YMg3 (R-3m) was studied in DFT-PBE, where its calculated band gap equals 0.00 eV.
Within HSEsol, Cs2Pd3Se4 (Fmmm, No. 69) is found to have a calculated band gap of 1.83 eV.
thortveitite (scandium disilicate) (C2/m, No. 12) was studied in r2SCAN0, where its calculated band gap equals 7.59 eV.
Within GW (G₀W₀@r2SCAN), Na6O(SO3)(SO4) (R3m) (start: r²SCAN) is found to have a calculated band gap of 6.52 eV.
pyrite-type osmium diselenide was studied in DFT-HSE06, where its calculated band gap equals 0.52 eV.
CsNa2P (Fm-3m, No. 225) was studied in r2SCAN+rVV10, where its calculated band gap equals 1.34 eV.
Na2SSe2Sn (Cc, No. 9) was studied in DFT-HSE06, where its calculated band gap equals 2.22 eV.
CsBaAlF6 (P3m1) was studied in DFT-HSE06, where its calculated band gap equals 8.65 eV.